Calculated properties

At the r2SCAN+rVV10 level, Cl on S's site with added H near the interface of amorphous HfO2 on monolayer MoS2 (1.3 Å from interface 1 in monolayer MoS2) (remark: one site in one model; includes a wider rearrangement of the stack; a broken-symmetry spin state; its depth differs with its charge; not checked against measurements) shows a binding energy (positive if bound) relative to interstitial H 0.2 Å into the amorphous HfO2 (Fermi level at the CBM of monolayer MoS2) of -0.58 eV.
At the r2SCAN-D4//ωB97X-D3(BJ) level, the ionizing collision of an electron with a free InClI molecule producing InI + Cl⁺ + 2e (remark: not checked against measurements) shows a thermodynamic threshold energy at 0 K of 15.24 eV.
According to LAK, orthorhombic dinickel silicide (remark: not checked against measurements) has a spin-summed Fermi surface area of 26.2 Å⁻², an average Fermi velocity of 4.54 ×10⁵ m/s and a density of states at the Fermi level of 0.495 states/(eV atom).
According to B2GP-PLYP-D3(BJ)//ωB97X-D3(BJ), the dissociation of an isolated BFCl2 molecule into BFCl and Cl⁻ upon capture of a free electron (remark: not checked against measurements) has a thermodynamic threshold energy at 0 K of 1.57 eV.
At the PBE0-D3(BJ) level, the gas-phase reaction Al(OEt)3 → Al(OH)(OEt)2 + C2H4 (remark: not checked against measurements) shows a ΔrH(298 K) of 64.0 kJ/mol and a reaction entropy at 298 K and 1 bar of 167 J/(mol K).
According to ωB97M-V//ωB97X-D3(BJ), the reactant complex of the gas-phase reaction Ru(cyclo[CHCHCHCHN])(EtCp) + Si(NH2)4 → Ru(NHSi(NH2)3)(EtCp) + cyclo[CHCHCHCHNH] (singlet; second reactant: a molecular model of an amino group; surface modeled: silicon nitride) (remark: not checked against measurements) has a H(298 K) − ΣH(free reactants, 298 K) of -27.4 kJ/mol.
At the PBE0-D3(BJ)/SMD//B3LYP-D4 level, H3PO4-mediated Si–N bond cleavage in the Si(NH2)F2-NHSiH3 cluster model of SiN_x in water (3 additional explicit water molecules, 1 M etchant, associative mechanism) (remark: this method missed its lab check) shows a ΔG(TS5, Si-N breaking) at 25 °C relative to separated reactants of -23.4 kJ/mol and a ΔG(separated reactants → product complex) at 25 °C of -63.8 kJ/mol.
According to scalar-relativistic MP2, an isolated neutral Mo–La atom pair (lowest-lying state found, classical elastic scattering, repulsive part of the interaction, vs. relative kinetic energy) (remark: not checked against measurements; far from CCSD(T), as second order isn't enough) has a transport cross-section σtr at E = 100 eV of 5.22 Å².